DFT results

PBEsol on HSE06 geometries predicts that a complex of B on the Mg site and Na on the Mg site in cubic MgO in Fm3̄m (charge +1, spin 1/2, about C1 symmetry, nucleus: Mg with 6 O at 2.02 to 2.15 Å, 2.02 Å from the atom with the most spin) (remark: the sign means little, as η is near 1) has a ²⁵Mg quadrupolar coupling constant C_Q of -4.59 MHz.